Calculated properties

formula; symmetry; system; theory; remark; result
Ag3InSe2; R32; -; r2SCAN-L; -; N(E) within ~0.2 eV of EF 0.088 states/eV per atom
CoIr3Ru2; Amm2; -; PBEsol; -; "N(E) within ~0.2 eV of EF 1.080 states/eV per atom; spin polarization near the Fermi level 2.65 %; largest atomic spin magnetic moment 0.842 μB"
CoPdSi; P6_3/mmc; -; r²SCAN; -; N(E) within ~0.2 eV of EF 0.594 states/eV per atom
CHfV2; Cmcm; -; PBEsol; -; N(E) within ~0.2 eV of EF 0.712 states/eV per atom
GeP; R-3m; -; LDA; -; N(E) within ~0.2 eV of EF 0.084 states/eV per atom
La3Pd2Ge4; C2/m; -; PBEsol; -; N(E) within ~0.2 eV of EF 0.546 states/eV per atom
Pt3Ta; Pm-3m; (110)-plane biaxial strain: +2%; WC; -; "N(E) within ~0.2 eV of EF 1.236 states/eV per atom; mean Fermi velocity ⟨vF⟩ 2.525 10⁵ m/s; energy difference ΔE with respect to the unstrained lattice 14.77 meV/atom; mean in-plane normal stress in the tension-positive convention 7.749 GPa"
Ge2NiSi2Zr3; Pmm2; -; vdW-DF2; -; N(E) within ~0.2 eV of EF 0.394 states/eV per atom
rock-salt HgSe; Fm-3m; input structure in space group I4/mmm; LDA; -; "N(E) within ~0.2 eV of EF 0.508 states/eV per atom; mean Fermi velocity ⟨vF⟩ 7.142 10⁵ m/s; energy relative to the rock-salt phase 0.00 meV/atom"
Ag3La4Pd; Pmm2; (001)-plane biaxial strain: -1.5%; BLYP; -; N(E) within ~0.2 eV of EF 1.008 states/eV per atom
Ge2HfNiPd2; P-4m2; -; rMS-RPBEl; -; N(E) within ~0.2 eV of EF 0.665 states/eV per atom
HfSi; Fm-3m; -; PBEsol; -; "N(E) within ~0.2 eV of EF 0.278 states/eV per atom; mean Fermi velocity ⟨vF⟩ 4.311 10⁵ m/s; G_VRH 46.44 GPa; VRH Young's modulus 124.3 GPa; relative energy E_rel (reference: Pnma structure) 299.2 meV/atom; Poisson's ratio (Voigt–Reuss–Hill average) 0.338"
AlAu6In; P4/mmm; -; r2SCAN+SOC; -; N(E) within ~0.2 eV of EF 0.303 states/eV per atom
HfSbSr; I4/mmm; -; PBEsol; -; N(E) within ~0.2 eV of EF 0.888 states/eV per atom
Eu2GeSiZn2; P-6m2; -; mBEEF; doubtful: the average over energy may be far from the value at the Fermi level itself, and can even change the other way; N(E) within ~0.2 eV of EF 1.085 states/eV per atom
TbMnSb2; P4/nmm; -1.2% biaxial strain in the (001) plane; HSE06; -; "N(E) within ~0.2 eV of EF 0.315 states/eV per atom; spin polarization near the Fermi level 16.93 %; largest atomic spin magnetic moment 6.159 μB"